Simulation summary

[HSEsol] Y3SbO6 [R3]: theoretical least direct gap = 3.63 eV, theoretical band gap with spin-orbit coupling = 3.53 eV, density = 5.39 g/cm³, energy above competing phases = 183 meV/atom
[RPBE] monoclinic Sr7Pd4 [C2/m], (001) slab: adsorption energy of O by RPBE = -1.68 eV, adsorption energy of C by RPBE = 3.24 eV, adsorption energy of C less that of O by RPBE = 4.916 eV
[r2SCAN+rVV10] orthorhombic BiScTe3 [Pnma]: bulk modulus = 31 GPa
[DFT-HSE06] cubic Mg6SiO8 [Fm-3m]: volume = 9.5 Å³/atom
[DFT-r2SCAN] orthorhombic Sr5Ga6O14 [Cmc2_1]: depth of the self-trapped hole's level = 2.23 eV, hole self-trapping energy = 0.98 eV, depth of the level of a hole self-trapped on O = 2.23 eV
[DFT-r2SCAN] monoclinic ScCo3P2 [C2/m] (remark: the magnetic order is undecided): largest atomic moment = 0.22 μB, magnetisation = 0.02 T, size of the spin polarisation at Fermi level = 9 %, lead of parallel spins over the best other order = 0.0 meV per magnetic atom
[DFT-r2SCAN] Nb2Si [Pnma]: bulk modulus = 197 GPa
[DFT-HSE06] orthorhombic LuCuO3 [Pnma]: net magnetic moment = 0.00 μB/atom
[r2SCAN+rVV10] monoclinic SO3 [P2_1/c], (102) slab: surface energy = 0.13 J/m2
[DFT-r2SCAN] cubic Rh7In [Fm-3m]: volume = 14.4 Å³/atom
[DFT-r2SCAN] cubic Hf2ReOs [Fm-3m]: volume = 17.2 Å³/atom
[RPBE] hexagonal Nb3AlC2 [P6_3/mmc], (0001) slab, slab: large: adsorption energy of OH by RPBE = -1.62 eV